Computed values

## a-InGaO (In:Ga = 1:5), O atom (bonded to 1 In and 2 Ga; 3.19 Å from the defect) at an O vacancy holding one H (charge -1; as H on metal; the missing O was bonded to 3 Ga; nearest metals Ga at 1.6 Å, Ga at 1.8 Å, Ga at 2.5 Å, Ga at 3.4 Å and Ga at 3.6 Å)
r²SCAN results
remark: such values missed their lab check; a learned potential made the glass; metals trap two of the electrons, and in HSE06 such forms are almost never as stable as charge +1
¹⁷O quadrupolar coupling constant C_Q: 7.60 MHz
η (EFG): 0.24

## amorphous oxide with a metal composition of In:Ga:Zn = 2:1:2, metal with a share of the trapped electrons at interstitial H (charge -1; with two electrons trapped on metals)
LAK ΔSCF on r²SCAN geometries results
remark: not checked against measurements; a learned potential made the glass; without the cell's charged background, about 0.2 eV higher per unit of positive charge; most sites may ionize in a larger cell; some sites aren't minima in HSE06; most sites include a lasting rearrangement of the glass; most sites are probably less stable than at charge +1
In 3d ⟨ΔE_b⟩ over 34 In sites (zero at the mean In binding energy of the film without defects): -0.51 eV
lower end of the range of In 3d binding-energy shifts ΔE_b at 34 In sites (zero at the In mean of the film without defects): -1.04 eV
In 3d chemical shift with respect to the average In 3d binding energy in the defect-free film, highest of 34 sites where that atom is indium: 0.04 eV
average In 3d chemical shift for indium bonded to 3 O (8 sites, relative to the mean indium binding energy in the defect-free film): -0.47 eV
average In 3d chemical shift for indium bonded to 4 O (16 sites, relative to the mean indium binding energy in the defect-free film): -0.61 eV
average In 3d chemical shift for indium bonded to 5 O (9 sites, relative to the mean indium binding energy in the defect-free film): -0.34 eV

## isolated Pt adatom at the B-type step (triangular microfacet) on Ti(0001)
RPBE results
remark: the same calculation in r2SCAN+rVV10 missed its lab check on metal adatoms
E_ads at the step foot (vs. free atom, negative = bound): -6.831 eV

## the reaction NH3* → NH2* + H* on Si-terminated Mo5Si3(110)
harmonic transition-state theory on optB88-vdW//rev-vdW-DF2 results
remark: the same calculation in rev-vdW-DF2 missed its lab check on barriers
log10 of the forward rate constant in s⁻¹ at 200 °C: 3.7
log10 of the forward rate constant in s⁻¹ at 300 °C: 5.2
log10 of the forward rate constant in s⁻¹ at 400 °C: 6.2
log10 of the site-normalized backward rate constant in s⁻¹ at unit coverages, 300 °C: -2.3
log10 of the reaction probability per gas-surface collision at 300 °C: -3.0

## SiH2Cl2(ads) → SiHCl2(ads) + H(ads) on Mo3Si(110) (Si termination, I precoverage 5.9 nm⁻²), 1.35 nm² cell
harmonic transition-state theory on optB88-vdW//rev-vdW-DF2 results
remark: the same calculation in rev-vdW-DF2 missed its lab check on clean surfaces' barriers; any barrier to entering the layer is left out
log₁₀ of the reaction probability per gas-surface collision at 300 °C, without blocking by the layer: -11.1

## bare monoclinic-phase HfO2 (001) substrate, Hf atom (bonded to 4 N, and to 2 O of the surface) of intact adsorbed Hf(NMe2)4, coverage 0.95 per nm²
r²SCAN ΔSCF on r²SCAN+rVV10 geometries results
remark: not checked against measurements; the surface is metastable, as it has a lower form; partly dissociated, with a bond stretched by over 18%; includes a rearrangement of the slab; less sure for a transition metal in a compound
BE(Hf 4f7/2) − BE(Hf 4f7/2, Hf bonded to 4 N in gaseous Hf(NMe2)4): 0.85 eV
ΔE_IS(Hf 4f7/2) relative to Hf bonded to 4 N in gaseous Hf(NMe2)4: 1.81 eV
final-state (screening) contribution to the Hf 4f7/2 core-level shift relative to Hf bonded to 4 N in gaseous Hf(NMe2)4: -0.96 eV

## O vacancy near the interface of ZrO2/SiO2 on Si(001), 3.7 Å into the amorphous ZrO2 from interface 3, the second interface of SiO2 with ZrO2, at a site bonded to 3 Zr
HSE06 results
remark: one site in one model
total spin magnetic moment (q = +2): 0.00 Bohr magnetons
d_min(Zr–Zr) across the vacancy, q = +2: 3.34 Å

## the reaction SiH(CH3)3* → Si(CH3)3* + H* on Mo(110) precovered with 10.7 Si per nm², 1.12 nm² cell
RPBE//rev-vdW-DF2 results
transition-state energy referenced to the vapor-phase reactant: 0.52 eV

## In at the coincidence interface of Cu(111) with Al-terminated wurtzite AlN(0001), one solute atom per 0.72 nm², matched at 13:9 surface cells, rotated by 13.9°, AlN strained by -2.2% and -2.2%
r²SCAN results
remark: this method missed its lab check; an idealized interface, with no sites tried inside the AlN; the conductor would break within itself first
Rice-Wang ΔW_sep per solute, solute retained on the cleaved Cu surface (< 0 embrittling): -1.00 eV
W_sep(segregated) − W_sep(clean), solute on the Cu free surface: -0.22 J/m^2

## zinc-blende indium monophosphide, H_i, charge 0, spin 1/2, about C3v symmetry, nucleus: In with 4 P at 2.55 to 2.56 Å, 4.23 Å from the atom with the most spin, mean of 3 alike
HSE06 results
remark: this charge is never the stable one
Voronoi spin population of the atom: 0.018 electrons
s-projected spin magnetization within the atom's PAW sphere: 0.006 electrons
p-projected spin magnetization within the atom's PAW sphere: 0.009 electrons
atomic d spin population ρ_d (PAW sphere): 0.003 electrons

## α-SnO (P4/nmm), F on O's site next to interstitial H, charge +2, C1 symmetry, local vibrational mode: the 3rd highest of 3, a bend or wag of H across its bond to O
r²SCAN results
harmonic frequency shift on replacing the defect's hydrogen with deuterium: -214.8 cm⁻¹
harmonic isotopic frequency ratio ω_H/ω_D (D substituted for the H atom of the defect): 1.365
change in harmonic vibrational frequency on ¹⁸O labelling of one ¹⁶O lying 0.98 Å from the H of the defect: -1.6 cm⁻¹

## (110) MgF2, ligand transfer F* + AlCl(CH3)2 → CH3* + AlFCl(CH3), which hands CH3 to a top Mg atom (originally bonded to 5 F; already with 1 CH3 in place of as many F), 1.58 nm² cell
RPBE//r²SCAN+rVV10 results
remark: not checked against measurements; the ligand ends on another atom
ΔE (separated reactants → separated products): 1.13 eV

## alpha-aluminum(III) oxide (R-3c, no. 167), P_i, charge -1, no free-carrier scattering, averaged over directions
PBEsol (partly with r²SCAN force constants) + T-matrix and Boltzmann transport results
remark: the same calculation in r2SCAN missed its lab check on dopants that give free carriers; the defect's scattering is probably a little low
concentration of defects at which the phonon thermal conductivity at 300 K falls by 10%: 1.5e+19 per cm³
concentration of defects at which the phonon thermal conductivity at 300 K falls by 50%: 2.2e+20 per cm³

## amorphous oxide with a metal composition of In:Ga:Zn = 4:1:1, O atom (bonded to 4 In; 3.01 Å from the defect) (the lower in shift of 2 such) at an O vacancy with one H 2.9 Å away (charge -1; as H on metal; the missing O was bonded to 3 In and 1 Zn; the metals nearest to the vacant site are In at 1.9 Å, In at 2.1 Å, Zn at 2.2 Å, In at 2.2 Å and In at 3.6 Å)
r²SCAN results
remark: not checked against measurements; a learned potential made the glass; it may ionize in a larger cell; metals trap two of the electrons, and in HSE06 such forms are almost never as stable as charge +1; without the cell's charged background, about 0.2 eV higher per unit of positive charge; with the core hole its sign may differ
initial-state contribution to the O 1s binding energy shift from the average over O atoms in the defect-free film: -0.40 eV
initial-state O 1s core-level binding energy shift relative to the same atom in the defect-free structure: -0.07 eV

## second transition state in the aqueous cleavage of the Ge-O bond of GeH(SiH3)2-OH (a cluster model of SiGe) by OH⁻, 3 further explicit waters, etchant at 1 mol/L, associative path; at this point: Ge-O breaks and H transfer
B3LYP-D4/C-PCM results
length of the Ge–O bond to the leaving group: 2.491 Å
imaginary frequency magnitude: 830 cm⁻¹

## reaction Ru(CH2CHCHCH2)(PhEt)(g) + 4 CH3OH(g) → Ru(s) + 6 C2H4(g) + 4 HCHO(g), PhEt: ethylbenzene
ωB97M-V with measured sublimation enthalpies results
remark: this method missed its lab check
298 K reaction enthalpy: 4.68 eV

## α-cristobalite SiO2(101) slab carrying 4.9 NH2 per nm² of surface, O atom (bonded to N of the surface) of reacted O3 (split into H2NO (with NH2 from the slab, with no bond to the surface) and O2 (on Si)), coverage 0.61 per nm²
PBEsol ΔSCF on r²SCAN+rVV10 geometries results
remark: not checked against measurements; one of several forms of this termination; the surface is metastable, as it has a lower form; other products may be lower; less sure, as electrons probably drifted into a level that the hole pulls down
ΔBE(O 1s) vs. O bonded to O in O3(g): -4.06 eV

## the intermediate in the aqueous oxidation of the Ga-As bond of Ga(OH)2(H2O)-AsH2 (a cluster model of GaAs) by Cl2, 3 further explicit waters, etchant at 1 mol/L, multistep oxidation; at this point: with the bond whole and no new group other than water on the metal after the oxidant has split
B3LYP-D4/C-PCM results
length of the Ga–As bond to the leaving group: 2.556 Å

## a-GaZnO (Ga:Zn = 5:1), Ga atom (with a share of the trapped electrons; neighbours O at 1.89, 1.93 and 2.00 Å; nearest metal Zn at 2.45 Å; 3.59 Å from the defect) at interstitial H (charge -1; as a hydroxyl; nearest metals Ga at 2.3 Å, Ga at 2.6 Å, Ga at 2.7 Å, Zn at 3.0 Å and Ga at 3.2 Å)
r²SCAN ΔSCF results
remark: not checked against measurements; a learned potential made the glass; metals trap two of the electrons; includes a lasting rearrangement of the glass; without the cell's charged background, about 0.2 eV higher per unit of positive charge
Ga 2p core-level shift (CLS) from the mean Ga binding energy in the pristine film: -0.28 eV

## cubic InAl3P4 (P-43m, no. 215), Bi_In, an ordered alloy
DD-RSH-CAM results
q_max (stable charge states): 2 e
minimum stable charge state: 0.00 e

## vapor-phase conversion of RhCl(CO)2 into RhH(SH)Cl(CO)2 via H2S oxidative addition
PBE0-D3(BJ)//ωB97X-D3(BJ) results
remark: the same calculation in ωB97M-V missed its lab check on transition metals' reaction enthalpies
enthalpy of reaction at 298 K: -41.7 kJ/mol

## Ge–O bond scission in Ge(OH)-OGeOH, a molecular model of GeO, via acidic hydrolysis with H3O⁺ in water, 3 further explicit waters, etchant at 1 mol/L, associative path
ωB97M-V/C-PCM//B3LYP-D4 results
remark: this method missed its lab check
free energy of activation ΔG_act (25 °C, max. rise from reactants or any prior minimum): 33.9 kJ/mol
log10 k (Eyring, per bond, k in s⁻¹, 25 °C, 1 M etchant): 6.9

## silicon (100) surface in the 2×1 reconstruction with one chlorine atom at each end of every dimer, etch step Cl2(g) → Cl (on the site's neighbour Si and the site's own Sn) + Cl (on the site's own Sn), with the surface's Si-Sn (the named bond) parted (the first reaction of Cl2 near the Sn-Si back bond of (*Si)2SnCl2; once the site has reacted with 1 Cl2; Sn in place of the reacting Si atom), 1.18 nm² cell
r²SCAN+rVV10 results
remark: not checked against measurements; includes the strain of a crowded layer
energy of adsorption before reaction (negative = favourable): -0.26 eV
reaction energy from separated reactants to product: -2.23 eV

## hexagonal Ti5Si3 (pentatitanium trisilicide) (P6_3/mcm, no. 193), Cr interstitial migration
PBEsol on r²SCAN geometries results
remark: not checked against measurements
formation energy of the highest transition state for Cr migration, referenced to bulk Cr: 2.47 eV

## aqueous dissociation ([Bi(C5H7O2)(H2O)6]^2+ = [Bi(C5H7O2)(OH)(H2O)2]^+ + 3 H2O + H^+), ligand, in any protonation state: acetylacetonate
ωB97M-V/C-PCM//B3LYP-D4 with no outer waters and a literature proton hydration energy results
remark: the same calculation in ωB97M-V/SMD missed its lab check
pKa (25 °C): -2.3

## W(110)/wz-Al0.67Sc0.33N(0001)/W(110) heterostructure under short-circuit conditions, 8 cation planes thick, ordered alloy with zigzag chains of the rarer cation, bcc W strained to fit the film, abrupt single-domain model, with 1/3 N removed for each outermost cation at its top interface, polarized toward the top interface
LDA on r²SCAN+rVV10 geometries results
remark: not checked against measurements; includes any change in the interface's reconstruction
energy change from the stoichiometric interface (relative to N2 at 0 K, uncorrected): 3.14 eV per N removed

## 4H-carborundum, Mg_Si–B_C center, in its lowest form at each charge
DD-r²SCAN results
remark: not checked against measurements
lowest principal value of the force dipole tensor at defect charge q = -2, Fermi level at the top of the valence band (positive when it dilates the crystal): 15.5 eV
middle eigenvalue of the elastic dipole tensor, charge state -2, E_F at the valence band maximum (positive for lattice expansion): 19.9 eV
largest elastic dipole eigenvalue at charge -2, Fermi energy at the valence-band maximum (positive if the lattice expands): 19.9 eV

## dissociation of adsorbed TiF4 into adsorbed TiF3 and adsorbed F on the Al-terminated (110) surface of Al3Ti precovered with 15.0 F per nm², 1.4 nm² cell
r²SCAN+rVV10//rev-vdW-DF2 results
remark: the same calculation in rev-vdW-DF2 missed its lab check on clean surfaces' barriers; the surface itself rearranges; an adsorbed state may be short-lived; the layer has a lower arrangement that the search missed; the layer rearranges into a higher form than its reference, and a lower one may exist; may include a further rebuilding of the surface; a lower path, on which other bonds change too, may exist; only an estimate, as no saddle converged
intrinsic activation energy of the surface step, from the adsorbed reactant: 2.61 eV

## inward migration of H at the ZrSi2(021) surface with Si termination, axes c < a < b, 1.6 H atoms/nm², from its most stable site up to 2.58 Å deep to that 2.58 to 5.16 Å deep, no tunneling
r²SCAN+rVV10 + harmonic transition-state theory on rescaled rev-vdW-DF2 geometries and vibrations results
remark: not checked against measurements
log₁₀(k/s⁻¹) at 200 °C: 7.5
log₁₀(k/s⁻¹) at 300 °C: 8.5
log₁₀(k/s⁻¹) at 400 °C: 9.2

## solid Fe(C5H4SiMe3)2 (C5H4SiMe3 has SMILES C[Si](C)(C)c1cc[cH-]c1), molecular crystal, space group P21/c, 2 formula units per primitive cell
PBE0-D4//rev-vdW-DF2 results
remark: the same calculation in rev-vdW-DF2 missed its lab check on differences between like compounds
ΔH_sub(298 K): 96.1 kJ/mol

## B migration toward the interior of CoSi2 at its Co/Si-terminated (110) facet, 1.2 B atoms/nm², from its most stable site on the surface to that up to 2.15 Å deep
RPBE + harmonic transition-state theory on rescaled rev-vdW-DF2 geometries and vibrations results
remark: not checked against measurements
log₁₀(k/s⁻¹) at 200 °C: 8.7
log₁₀(k/s⁻¹) at 300 °C: 9.5
log₁₀(k/s⁻¹) at 400 °C: 10.1

## a-InGaO (In:Ga = 1:2), Ga atom (bonded to 5 O; to 4 O without the defect; 3.85 Å from the defect) at an O vacancy holding two H (charge 0; as two H on metals; the missing O was bonded to 2 Ga; nearest metals Ga at 1.7 Å, Ga at 1.9 Å, Ga at 2.6 Å, In at 3.4 Å and In at 3.5 Å)
LAK on r²SCAN geometries results
remark: such values missed their lab check; a learned potential made the glass; includes a lasting rearrangement of the glass
C_Q(⁷¹Ga): 16.7 MHz